First-principles data

Formula  System  Method  Remark  In 3d core-level shift (CLS) from the mean In binding energy in the pristine film [eV]
amorphous InGaZnO4 (cooled at 3 K/ps)  In atom (with a share of the trapped electrons; neighbours O at 2.08, 2.22 and 2.28 Å; nearest metal Zn at 2.75 Å; 3.24 Å from the defect) at interstitial H (charge -1; as a hydroxyl; nearest metals Zn at 2.5 Å, Zn at 2.6 Å, Ga at 2.7 Å, Zn at 2.8 Å and Ga at 3.2 Å)  HSE06 ΔSCF on r2SCAN geometries  not checked against measurements; a learned potential made the glass; metals trap two of the electrons, and in HSE06 such forms are almost never as stable as charge +1; includes a lasting rearrangement of the glass; without the cell's charged background, about 0.2 eV higher per unit of positive charge  -0.25